Simulation summary

Zr2AgIn [P4/mmm] by HSE06 => bulk modulus 105 GPa
TiCuAu [No. 107] by MACE-MPA-0 (machine-learned potential) => bulk modulus 149 GPa
Al₃InGa₂As₂P₄ [No. 5] by PBEsol => bulk modulus 77 GPa
NbWV₄ [No. 216] by PBEsol => bulk modulus 226 GPa
CaLaNS [No. 160] by PBEsol => bulk modulus 86 GPa
Mg2RuInGa2 [C2/m] by HSE06 => bulk modulus 90 GPa
Mo₃Rh [No. 223] by PBEsol => bulk modulus 286 GPa
Ti₂IrRhSb₂ [No. 115] by PET-OMAD-S (machine-learned potential) => bulk modulus 140 GPa
LaCoGa₃ [No. 107] by PBEsol => bulk modulus 93 GPa
PtPdPb [No. 12] by PBEsol => bulk modulus 140 GPa
Sc2BiSbO8 [Cmmm] by PBEsol => bulk modulus 172 GPa
ordered Ta₀.₅Nb₀.₅RhPtZn [No. 21] by SevenNet-l3i5 (machine-learned potential) => bulk modulus 202 GPa
K₂Li₂HfSe₄ [No. 12] by PET-OMat-S (machine-learned potential) => bulk modulus 31 GPa
ZrZn₆ [No. 225] by AM05 => bulk modulus 74 GPa
NbCoNiSi₂ [No. 119] by PET-OMat-S (machine-learned potential) => bulk modulus 193 GPa
Sr2MgH6 [P-3m1] by PBEsol => bulk modulus 49 GPa